formula; case; functional; result
the third intermediate in the aqueous cleavage of the Sc-O bond of Sc(OH)F(H2O)-OSc(OH)2(H2O) (a cluster model of Sc2O3) by HF2⁻; "3 further explicit waters, etchant at 1 mol/L, a path on which the metal first binds the new group; at this point: with the bond whole and a new group other than water on the metal"; B3LYP-D4/C-PCM; Sc–O distance to the leaving group 2.339 angstrom
homogeneous gas-phase protolytic reaction between Sc(OH)Br2 and H2O producing Sc(OH)2Br and HBr; -; ωB97X-D3(BJ); "length of the newly formed Sc–O bond in the first product 1.85 angstrom; Mayer bond order of the new Sc-O bond in the first product 0.98; Hirshfeld charge q(Sc) in the first product 0.78 e; H–Br internuclear separation for the new bond in the second-listed product 1.42 angstrom; Mayer bond order of the new H-Br bond in the second product 0.99"